Simulation summary

ZrSn4S10, sheet
functional: optB86b-vdW
E_vac − E_CBM: 5.84 eV

InV2 (110) surface (I4/mmm), 8.9-Å-thick slab
functional: DFT-r2SCAN
E_vac − EF: 4.56 eV

LiNbO2 (R3m), Ta incorporated on the Nb sublattice, 1 of 13 replaced
functional: DFT-HSE06
theoretical widest gap in the density of states around EF: 2.459 eV
theoretical gap between the highest occupied and lowest unoccupied levels: 2.459 eV

Hf3In3Rh2 (P31m), neutral Rh on the Hf site, supercell of 48 atoms
functional: DFT-r2SCAN
average outward movement of the atoms coordinating the defect site: -0.065 angstrom
maximum host-atom displacement: 0.243 angstrom

HfO2 (Pbcn), (010) surface, 11.4 Å film
functional: r2SCAN+D3(BJ)
specific surface energy: 1.69 J/m²

cubic KO3Ta, Zr incorporated on the Ta sublattice, 1 of 8 replaced
functional: DFT-PBEsol
energy of substitution: 1.14 eV

HfS2Te2Zr, Nb incorporated on the Hf sublattice in a sheet, 1 of 6 replaced
functional: DFT-r2SCAN
E_vac − EF: 5.05 eV

Cs4RbCuSb2 (R-3m), (11-20) surface, 12.7 Å film
functional: PBEsol+D3
valence band maximum below the vacuum level: 1.31 eV

Sr2Pd3AgBi4 (P-4m2), neutral Pd vacancy (5-fold site), 30-atom cell, from the pure elements
functional: vdW-DF-cx
remark: doubtful: it includes the strain energy of another functional's geometry
formation enthalpy: 0.35 eV

GaTiZn (11-20) surface (P-6m2), 8.4-Å-thick slab
functional: r2SCAN+SOC
average DOS within approximately ±0.2 eV of the Fermi level: 0.617 states/eV per atom

Hf5N4O6Zr (Cm)
functional: DFT-r2SCAN
E_form: -2.95 eV atom⁻¹

spinel Mg2O4Si, Sb incorporated on the Mg sublattice, 1 of 16 replaced
functional: HLE16
M_tot per cell: 0.997 Bohr magnetons
largest single-site spin moment (m_max): 0.297 Bohr magnetons

Co2CuRu3 (010) surface (Amm2), 6.6-Å-thick slab
functional: PET-OMat-S (machine-learned potential)
specific surface energy: 2.53 J/m²

LaNi6Si4 (P-6m2), neutral Si vacancy (9-fold site), vs. pure elements, 33 atoms/cell
functional: DFT-PBEsol
formation enthalpy: 3.53 eV

Al3GaInP5 (Imm2)
functional: MACE-MPA-0+D3(BJ) (machine-learned potential)
bulk modulus B0: 92 GPa

Hg6S5Te (C2), As substituting for S (site 3 of 3), 1 in 15
functional: r2SCAN+D3(BJ)
energy of substitution: 1.45 eV

Fe3Si (P63/mmc)
functional: PBEsol+DMFT
largest persistent d-electron local moment in the paramagnet: 0.971 Bohr magnetons
largest instantaneous d-shell magnetic moment: 1.952 Bohr magnetons

Bi2Ge2O7 (110) surface (C2/m), 17.0-Å-thick slab
functional: DFT-r2SCAN
specific surface energy: 0.48 J/m²

SrMgPd2Ga (I-4m2), Zn substituting for Ga, 1 in 5
functional: PET-OMat-S (machine-learned potential)
energy of substitution: 0.32 eV

Mg5Ag6Pb (C2/m)
functional: DFT (LDA)
theoretical electronic band gap: 0.00 eV

PtRh4 (001) surface (I4/m), 7.6-Å-thick slab
functional: DFT-PBEsol
E_vac − EF: 5.36 eV

AgRuSn4 (Fmmm), neutral Ru self-interstitial, vs. pure elements, 24 atoms/cell
functional: DFT-HSE06
remark: doubtful: it includes the strain energy of another functional's geometry
formation enthalpy: 0.23 eV

Cs2GeCl4Br2 (I4/mmm), (100) surface, 11.1 Å film
functional: AM05
theoretical electronic band gap: 1.53 eV

Cd3Mg3S5Te (Cm), neutral S vacancy (site 5 of 5), supercell of 36 atoms
functional: DD-r2SCANH
theoretical widest gap in the density of states around EF: 3.217 eV
theoretical gap between the highest occupied and lowest unoccupied levels: 3.217 eV